Simulation summary

DFT-r2SCAN predicts that MnO(SO4)·H2O (C2/m) has a calculated direct gap E_g^dir of 1.57 eV.